Formula & Symmetry & System & Functional & Remark & Theoretical band gap Eg [eV] \\
\hline
Cd3Hg2Se2Te3 & Cm, No. 8 & (010) surface plane, 4.5 Å thick film & HSEsol & - & 2.32 \\
BiHRb & P-1, No. 2 & - & HSE06 hybrid DFT & doubtful: the k-points may have missed a band edge, or a crossing of bands & 0.34 \\
CaTiF6 & C2/m & (010) surface, 11.6 Å film & HSE06 hybrid DFT & - & 6.08 \\
Ga2SrZn & Cmcm, No. 63 & (110) surface plane, 8.5 Å thick film & r²SCAN+D3(BJ) & - & 0.00 \\
GeSi2Ti3Zr3 & P-62m, No. 189 & - & DFT-LDA & - & 0.00 \\
Ti2Rh3 & I4/mmm & (001) surface, 14.9 Å film & HSE06 hybrid DFT & - & 0.00 \\
Sc3SiTe2 & C2/m, No. 12 & (010) surface plane, 12.0 Å thick film & DFT-LDA & - & 0.00 \\
Au2Ta3 & I4/mmm, No. 139 & - & HSE03 & - & 0.00 \\